Computed values

orthorhombic GeSe, interstitial Ni atom (Ni_i) / DD-RSH-CAM (remark: a lower state may be missing; a charge may not be stable; this method missed its lab check on levels) / zero-phonon energy for hole capture at a centre of charge +1: 1.07 eV / E_rel (h⁺ capture at q = +1): 0.73 eV